Computed values

| compound | space group | case | method | remark | result |
|---|---|---|---|---|---|
| amorphous form of InGaZnO4 | - | O atom (bonded to 1 In and 2 Ga; 3.01 Å from the defect) at an O vacancy holding two H (charge +2; as one H on metal and a hydroxyl; the missing O was bonded to 3 In and 1 Zn; nearest metals In at 1.8 Å, Zn at 2.0 Å, In at 2.4 Å, In at 2.6 Å and Ga at 3.5 Å) | LAK on r2SCAN geometries | such values missed their lab check; a learned potential made the glass; includes a lasting rearrangement of the glass | quadrupole coupling C_Q of ¹⁷O 5.05 MHz |
| polar orthorhombic (Pca21) HfO2 with Al on 12.5% of the cation sites and Nb on 12.5% of the cation sites | - | stress-free, one quasi-random Hf24Al4Nb4O64 cell, single domain, axis 1 the long one and 3 along the polarization as counted from fluorite | PBEsol | not checked against measurements | piezoelectric constant d33,f of a clamped film (along c) -7.00 pm/V |
| tetragonal (P42/nmc) Hf0.5Zr0.5O2 with Ga on 6.25% of the cation sites and compensating vacancies on 1.56% of the O sites | - | stress-free, one quasi-random Hf15Zr15Ga2O63 cell | r2SCAN+rVV10 | not checked against measurements | theoretical band gap (counting any defect levels) 4.7 eV |
| SiO2 on the polar planes of SiC (4H polytype, model 2) | - | Si atom (bonded to 4 C at 1.80 to 1.91 Å; 1.8 Å from the defect's centre; 1.4 Å into the 4H-SiC from the interface at the C face (000-1) of 4H-SiC) at a C dangling bond (backed by three Si) (charge -1; 0.8 Å into the 4H-SiC from the interface at the C face (000-1) of 4H-SiC) in a stack | HSE06 | one small model of the interface | intrinsic-atomic-orbital (IAO) charge of Si (ground state) 1.06 e |
| gaseous Al(N(CH3)2)F2 | - | partial pressure 10 Pa in 100 Pa of N2 | unimolecular rate theory on PBE0-D3(BJ) | the same calculation in ωB97M-V missed its lab check on main-group rates | log10 of the total one-step unimolecular decomposition rate in s⁻¹ (100 °C) -9.0; log10 of the total one-step unimolecular decomposition rate in s⁻¹ (200 °C) -4.3; log10 of the total one-step unimolecular decomposition rate in s⁻¹ (300 °C) -1.2; log10 of the total one-step unimolecular decomposition rate in s⁻¹ (400 °C) 1.0; temperature at which the total one-step unimolecular decomposition rate reaches 0.01 s⁻¹ 270 °C |
| amorphous Si3N4 with 4.3 NH2 and 4.3 NH per nm² | - | reaction N-H* + Ru(tmm)(CO)3 → N-Ru(CO)3(tmm·H)* (Ru(tmm)(CO)3 = tricarbonyl(trimethylenemethane)ruthenium) at a full inhibitor layer of 1,2,4-triazole (bound by triazole + NH2* → C2H2N3* + NH3; 3.4 per nm²), less one molecule per cell,, 1.16 nm² cell | optB88-vdW//r2SCAN+rVV10 | not checked against measurements; its edge-sharing tetrahedra may be unusually reactive; one patch of a glass that a learned potential made; the slab has a lower form | transition-state energy (relative to the separated reactants) 0.86 eV; activation barrier (from the adsorbed state) 1.82 eV; shift of the transition-state energy by the inhibitor (inhibited less uninhibited surface, each at its best site) 0.73 eV; reaction energy (from the separated reactants to the adsorbed products) 0.11 eV |
| self-trapped holes (a peroxide at charge +2) in amorphous In-Ga oxide (In:Ga = 2:1) | - | on atoms within a few Å of an O site at the top of the valence band, originally bonded to Ga at 1.82 Å, In at 2.11 Å, In at 2.25 Å | r2SCAN | a learned potential made the glass; not checked against measurements, and a related check on crystals missed; one site in one model | transition level below conduction band (+2/0) 1.34 eV; transition level above valence band (+2/0) 0.20 eV |
| amorphous SiO2 with 4.1 OH per nm², carrying the product of O-H* + MoCp2H2 → O-MoH(C5H5)2* + H2 | - | H2 adsorbed, surface cell area 1.45 nm² | transition-state theory on ωB97M-V//r2SCAN+rVV10 | not checked against measurements; one patch of a glass that a learned potential made; the precursor's own reaction is doubtful; the slab has a lower form | Arrhenius activation energy of molecular desorption (250 °C) 0.05 eV; log10 of the rate constant of molecular desorption in s⁻¹ (150 °C) 12.5; log10 of the rate constant of molecular desorption in s⁻¹ (250 °C) 12.6; log10 of the rate constant of molecular desorption in s⁻¹ (350 °C) 12.7; log10 of the rate constant of molecular desorption in s⁻¹ (450 °C) 12.7 |
| RuSn2 | I4/mcm | r2SCAN structure | r2SCAN + Boltzmann transport with a constant mean free path | this method missed its lab check; a component's sign depends on the scattering that is assumed | ordinary weak-field Hall coefficient at 295 K (negative if electron-like) (field along a) 1.65 ×10⁻¹⁰ m³/C; ordinary weak-field Hall coefficient at 295 K (negative if electron-like) (field along c) 1.45 ×10⁻¹⁰ m³/C; ordinary weak-field Hall coefficient at 295 K (negative if electron-like) (averaged over directions) 1.58 ×10⁻¹⁰ m³/C |
| amorphous In-Zn oxide (In:Zn = 1:3) | - | O atom (neighbours Zn at 1.94 Å (which has 3 O), Zn at 2.06 Å (4 O), In at 2.11 Å (5 O), In at 2.22 Å (5 O); 2.9 Å from the defect) at an O vacancy (charge +1; the missing O was bonded to 1 In and 3 Zn; nearest metals Zn at 1.9 Å, Zn at 2.0 Å, Zn at 2.4 Å, In at 2.6 Å and Zn at 3.1 Å) | r2SCAN | not checked against measurements; a learned potential made the glass; it may ionize in a larger cell; this form is never the stable one in HSE06 | isotropic ¹⁷O hyperfine coupling -46.8 MHz; principal ¹⁷O hyperfine value (smallest in size) -41.0 MHz; principal ¹⁷O hyperfine value (middle in size) -41.4 MHz; principal ¹⁷O hyperfine value (largest in size) -58.1 MHz |
| diamond cubic Si | - | substitutional Sb impurity, charge +1, defect conc. 1E20 cm-3, w/o free-carrier scattering | HSE06 (partly with r2SCAN force constants) + T-matrix and Boltzmann transport | the same calculation in r2SCAN missed its lab check on dopants that give free carriers | mean phonon-defect scattering rate (1 THz) 0.36 ns⁻¹; mean phonon-defect scattering rate (1.5 THz) 2.6 ns⁻¹; mean phonon-defect scattering rate (2 THz) 17 ns⁻¹; mean phonon-defect scattering rate (3 THz) 310 ns⁻¹; mean phonon-defect scattering rate (4 THz) 85 ns⁻¹; mean phonon-defect scattering rate (6 THz) 67 ns⁻¹ |
| amorphous InGaZnO_x (In/Ga/Zn molar ratio 2/1/1) | - | In atom (with a share of the trapped electrons; neighbours O at 2.14, 2.16, 2.28 and 2.60 Å; nearest metal In at 2.84 Å; 4.36 Å from the defect) at interstitial H (charge -1; as a hydroxyl; nearest metals Ga at 2.4 Å, In at 2.5 Å, In at 2.6 Å, Zn at 2.7 Å and In at 3.0 Å) | r2SCAN | such values missed their lab check, which had only other elements; a learned potential made the glass; it may ionize in a larger cell; metals trap two of the electrons, and in HSE06 such forms are almost never as stable as charge +1 | quadrupole coupling C_Q of ¹¹⁵In -361 MHz; field-gradient asymmetry η 0.56 |
| CH3Br(a) → CH3(a) + Br(a) on the Al-terminated (110) face of Al3Ti | - | - | rev-vdW-DF2 | - | C-Br distance in the transition state (breaking bond) 2.44 Å; magnitude of the transition state's imaginary frequency (rigid slab) 337 cm-1; net Bader charge on the adsorbate in the transition state -0.47 e; zero-point correction to the forward barrier -0.07 eV |
| CH2CNHCH(a) → CH2CNHC(a) + H(a) on the Ru(0001) facet | - | - | harmonic transition-state theory on RPBE//rev-vdW-DF2 | - | log10 of the forward rate constant in s⁻¹ (200 °C) 8.5; log10 of the forward rate constant in s⁻¹ (300 °C) 9.3; log10 of the forward rate constant in s⁻¹ (400 °C) 9.9; log10 of the backward rate constant in s⁻¹ (300 °C, per site at unit coverages) 6.8 |
| AlN (wurtzite), Dy content 8.33% of cation sites | - | 0 GPa, Al44Dy4N48 quasirandom supercell, single configuration | LDA | the same calculation in HSE06 missed its lab check; 4f levels left out | theoretical band gap (counting any defect levels) 3.7 eV |
| baddeleyite-type HfO2 | - | interstitial C, charge +3, spin 1/2, about C1 symmetry, nucleus: Hf with 7 O at 2.01 to 2.33 Å, 4.52 Å from the atom with the most spin | r2SCAN on HSE06 geometries | this charge is never the stable one; the isotropic part lacks core polarization | isotropic ¹⁷⁷Hf hyperfine coupling a 13.0 MHz; axial ¹⁷⁷Hf hyperfine coupling b (A∥ = a + 2b) 0.95 MHz |